Compound; Symmetry; Case; Theory; Remark; Ionization energy [eV]
cadmium oxide; -; film with its surfaces parallel to the (001) planes, thickness ~12 Å, Zn replacing the outermost Cd atoms; r²SCAN; -; 6.04
SnPbSTe; R3m, No. 160; (11-20) facet, 4.4 Å thick layer; HSEsol; -; 5.21
InGa2Al2As5; Cm, No. 8; (010) facet, 4.1 Å thick layer; HSE06; -; 5.83
Bi5SbTe9; -; neutral vacant Te site (site 7 of 9) in a sheet, 30 atoms/cell; rev-vdW-DF2; doubtful; 5.06
alpha-Sn; Fd-3m; (110) surface, 9.4 Å film, hydrogen-capped; r²SCAN+rVV10; -; 4.72
Cs2NiO2; I4/mmm; (110) surface, 6.2 Å film; PBE+U; -; 3.48
chalcopyrite copper gallium diselenide; -; (110) facet, 4.0 Å thick layer; LDA; -; 5.84
Na3VO4; I-42m; (100) surface, 10.0 Å film; PBEsol; -; 5.33
GaN; -; (10-10) film, about 11 Å thick, with Sc for the outermost Ga; PBE; -; 3.50
ScAlN2; P3m1, No. 156; (11-20) facet, 5.0 Å thick layer; PBEsol; -; 4.36
thortveitite-type indium germanate; C2/m, No. 12; (110) facet, 15.9 Å thick layer; HSE06@PBE; doubtful: the step to a band edge, which was taken from another method's bands, may not hold here; 8.79
BiSbTe3; P2/m, No. 10; 2D sheet, 1L; r²SCAN+D4; -; 5.24